DFT results

Crystal & Symmetry & Case & Functional & Remark & Result \\
\hline
monoclinic hafnia & - & copper in an interstitial position, charge +2, spin 1/2, about Ci symmetry, nucleus: O with 1 Cu at 1.91 Å and 3 Hf at 2.15 to 2.21 Å, 1.91 Å from the atom with the most spin, mean of 2 alike & DFT-HSE06 & - & isotropic hyperfine interaction with the oxygen-17 nucleus -40.0 MHz; electron–nuclear dipolar coupling constant T for ¹⁷O (A∥ = A$_{iso}$ + 2T) -16.3 MHz; eQV_zz/h at the ¹⁷O nucleus -3.27 MHz; η 0.88; spin density integrated over the atom's Voronoi cell 0.090 electrons; local s-channel spin population (PAW-sphere projection) 0.005 electrons \\
beta-gallium(III) oxide & - & complex formed by a gallium vacancy and a titanium-on-gallium substitution, charge 0, spin 1, on the Ga site with 4 O at a mean 1.84 Å and the Ga site with 4 O at a mean 1.84 Å, about C2h symmetry, nucleus: O with 4 Ga at 1.88 to 2.10 Å, 2.74 Å from the atom with the most spin, mean of 4 alike & r2SCAN on HSE06 geometries & in a test radical the isotropic part was over 25% off the all-electron value & isotropic hyperfine interaction with the oxygen-17 nucleus -2.61 MHz; electron–nuclear dipolar coupling constant T for ¹⁷O (A∥ = A$_{iso}$ + 2T) -2.94 MHz \\
zinc(II) oxide & - & complex formed by a zinc vacancy and a lithium-on-zinc substitution, charge -2, spin 1/2, about C1 symmetry, nucleus: O with 3 Zn at 1.93 to 1.94 Å and 1 Li at 1.96 Å, 2.95 Å from the atom with the most spin & DD-PBE0 on HSE06 geometries & - & isotropic hyperfine interaction with the oxygen-17 nucleus -6.25 MHz; electron–nuclear dipolar coupling constant T for ¹⁷O (A∥ = A$_{iso}$ + 2T) -4.88 MHz; eQV_zz/h at the ¹⁷O nucleus 2.74 MHz; spin density integrated over the atom's Voronoi cell 0.026 electrons \\
alpha-quartz silicon dioxide & P3$_{2}$21 & complex formed by a magnesium-on-silicon substitution and a boron-on-silicon substitution, charge -2, spin 1/2, about C1 symmetry, nucleus: O with 1 B at 1.45 Å and 1 Si at 1.59 Å, 2.3 Å from the atom with the most spin & PBEsol on HSE06 geometries & - & isotropic hyperfine interaction with the oxygen-17 nucleus -12.2 MHz; electron–nuclear dipolar coupling constant T for ¹⁷O (A∥ = A$_{iso}$ + 2T) -16.1 MHz; eQV_zz/h at the ¹⁷O nucleus -5.10 MHz; spin density integrated over the atom's Voronoi cell 0.096 electrons \\
rutile stannic oxide & - & oxygen vacancy, charge +1, spin 1/2, about C2v symmetry, nucleus: O with 3 Sn at 2.05 to 2.12 Å, 2.05 Å from the atom with the most spin & DD-PBE0 on HSE06 geometries & - & isotropic hyperfine interaction with the oxygen-17 nucleus -116 MHz; electron–nuclear dipolar coupling constant T for ¹⁷O (A∥ = A$_{iso}$ + 2T) -10.9 MHz; eQV_zz/h at the ¹⁷O nucleus 7.79 MHz; spin density integrated over the atom's Voronoi cell 0.081 electrons \\
Si2N2O & Cmc21 & Ti on Si's site, charge -1, spin 1/2, about C1 symmetry, nucleus: O with 1 Si at 1.59 Å and 1 Ti at 1.84 Å, 1.84 Å from the atom with the most spin & PBEsol on HSE06 geometries & - & isotropic hyperfine interaction with the oxygen-17 nucleus 5.86 MHz; electron–nuclear dipolar coupling constant T for ¹⁷O (A∥ = A$_{iso}$ + 2T) 1.22 MHz; eQV_zz/h at the ¹⁷O nucleus -2.16 MHz; spin density integrated over the atom's Voronoi cell 0.013 electrons \\
IGZO & P2/m & complex formed by zinc on the gallium site and gallium on the zinc site, Ga and Zn ordered in rows, charge +1, spin 1/2, about C1 symmetry, nucleus: O with 3 Zn at 1.96 to 2.01 Å and 1 Ga at 2.01 Å, 2.59 Å from the atom with the most spin & PBEsol on HSE06 geometries & - & isotropic hyperfine interaction with the oxygen-17 nucleus -5.00 MHz; electron–nuclear dipolar coupling constant T for ¹⁷O (A∥ = A$_{iso}$ + 2T) -16.6 MHz; eQV_zz/h at the ¹⁷O nucleus -2.44 MHz; spin density integrated over the atom's Voronoi cell 0.101 electrons \\
HZO & Pc & complex formed by an oxygen vacancy and a carbon-on-oxygen substitution, polar orthorhombic phase, Hf and Zr in alternate (001) planes, charge -1, spin 1/2, on the O site with 1 Hf and 2 Zr at a mean 2.11 Å and the O site with 2 Hf and 2 Zr at a mean 2.19 Å, about C1 symmetry, nucleus: O with 2 Zr at 2.13 to 2.18 Å and 2 Hf at 2.13 to 2.28 Å, 2.18 Å from the atom with the most spin & DD-PBE0 on HSE06 geometries & this charge is never the stable one & isotropic hyperfine interaction with the oxygen-17 nucleus -17.6 MHz; electron–nuclear dipolar coupling constant T for ¹⁷O (A∥ = A$_{iso}$ + 2T) -2.22 MHz; eQV_zz/h at the ¹⁷O nucleus -1.17 MHz; spin density integrated over the atom's Voronoi cell 0.017 electrons \\
alpha-aluminum oxide & - & zirconium-on-aluminum substitution, charge 0, spin 1/2, about C1 symmetry, nucleus: O with 3 Al at 1.82 to 1.94 Å and 1 Zr at 2.09 Å, 2.09 Å from the atom with the most spin & DD-PBE0 on HSE06 geometries & - & isotropic hyperfine interaction with the oxygen-17 nucleus -0.35 MHz; electron–nuclear dipolar coupling constant T for ¹⁷O (A∥ = A$_{iso}$ + 2T) -5.28 MHz; eQV_zz/h at the ¹⁷O nucleus -2.71 MHz; spin density integrated over the atom's Voronoi cell 0.062 electrons \\
MgO & Fm-3m & interstitial H next to interstitial H, charge +1, spin 1/2, about D2h symmetry, nucleus: O with 1 H at 1.11 Å and 4 Mg at 2.02 to 2.14 Å, with the most spin, mean of 2 alike & r2SCAN on HSE06 geometries & this charge is never the stable one; in a test radical the isotropic part was over 25% off the all-electron value & isotropic hyperfine interaction with the oxygen-17 nucleus -199 MHz; electron–nuclear dipolar coupling constant T for ¹⁷O (A∥ = A$_{iso}$ + 2T) -38.8 MHz \\
bixbyite indium(III) oxide & - & cobalt-on-indium substitution, charge +1, spin 1/2, on the In site with 6 O at a mean 2.18 Å, about S6 symmetry, nucleus: O with 1 Co at 1.94 Å and 3 In at 2.22 to 2.27 Å, 1.94 Å from the atom with the most spin, mean of 6 alike & DFT-HSE06 & - & isotropic hyperfine interaction with the oxygen-17 nucleus -1.96 MHz; electron–nuclear dipolar coupling constant T for ¹⁷O (A∥ = A$_{iso}$ + 2T) 10.9 MHz; eQV_zz/h at the ¹⁷O nucleus -5.81 MHz; η 0.31; spin density integrated over the atom's Voronoi cell -0.055 electrons; p-orbital spin population in the atom's PAW sphere -0.050 electrons \\
HfSiO4 & I41/amd & vacancy of Si, charge -3, spin 1/2, about Cs symmetry, nucleus: O with 2 Hf at 1.91 to 1.97 Å, 2.6 Å from the atom with the most spin & DD-PBE0 on HSE06 geometries & this charge is never the stable one & isotropic hyperfine interaction with the oxygen-17 nucleus -7.14 MHz; electron–nuclear dipolar coupling constant T for ¹⁷O (A∥ = A$_{iso}$ + 2T) -2.96 MHz; eQV_zz/h at the ¹⁷O nucleus 2.12 MHz; spin density integrated over the atom's Voronoi cell 0.014 electrons \\
rutile titania & P4$_{2}$/mnm & aluminum-on-titanium substitution, charge +1, spin 1, about Cs symmetry, nucleus: O with 3 Ti at 1.95 to 1.96 Å, 2.73 Å from the atom with the most spin, mean of 4 alike & r2SCAN on HSE06 geometries & in a test radical the isotropic part was over 25% off the all-electron value & isotropic hyperfine interaction with the oxygen-17 nucleus -2.29 MHz; electron–nuclear dipolar coupling constant T for ¹⁷O (A∥ = A$_{iso}$ + 2T) -2.42 MHz \\
monoclinic zirconium dioxide & - & copper-on-zirconium substitution, charge -2, spin 1/2, about C1 symmetry, nucleus: O with 1 Cu at 1.94 Å and 2 Zr at 2.01 to 2.11 Å, 1.94 Å from the atom with the most spin & DFT-HSE06 & - & isotropic hyperfine interaction with the oxygen-17 nucleus -45.1 MHz; electron–nuclear dipolar coupling constant T for ¹⁷O (A∥ = A$_{iso}$ + 2T) -11.3 MHz; eQV_zz/h at the ¹⁷O nucleus -2.14 MHz; η 0.30; spin density integrated over the atom's Voronoi cell 0.065 electrons; local s-channel spin population (PAW-sphere projection) 0.005 electrons \\